SbScSe, (110) film, thickness t ≈ 11 Å (ordered-cell indices), Y substitution at the outermost Sc sites
functional: hybrid DFT (HSE06)
calculated band gap: 0.00 eV

Y8SiTe3Se3 (R-3m), Br substituting for Se, 1 in 6
functional: r²SCAN+SOC
density of states within about 0.4 eV of the Fermi level: 0.432 states/eV per atom